Calculated properties

At the DFT (LDA) level, selenium-site bromine (Br(Se)) in S3 Se1 Zn4 (space group P63mc) (site fraction 1/6) shows a calculated widest DOS gap near the Fermi level E_F of 0.943 eV and a calculated gap between the highest occupied and lowest unoccupied levels of 0.000 eV. According to DFT-PBEsol, Au2 In3 Pt1 Y3 (space group P-62m) has a bulk modulus B of 100 GPa.